interstitial H near the interface of Al2O3 on GaN(0001), 3.7 Å into the amorphous Al2O3 from interface 1, the Ga face, (0001), of GaN against Al2O3, bonded to 1 O at charge +1, bonded to 2 Al at charge -1; TASK (remark: one site in one model; one charge is only metastable; its depth differs with its charge; the same calculation in HSE06 missed its lab check); ε(+1/0) − E_VBM, GaN: 4.39 eV